formula  space group  system  functional  result
Nb3AlN  Cmcm  (130) surface  r2SCAN  vacuum work function 4.21 eV
monoclinic Mg<sub>2</sub>CdSe<sub>3</sub>  Cc, no. 9  start: r²SCAN  GW (G0W0 from r2SCAN)  calculated E<sub>g</sub> 3.55 eV